Computed values

Task: estimate the PBEsol result for tetragonal HoO4P (110) in I41/amd (7.3 Å film).
Answer: ionization energy 6.49 eV

Task: estimate the PBEsol result for chalcopyrite As2GaIn (110) (12.5 Å film).
Answer: ionization energy 4.89 eV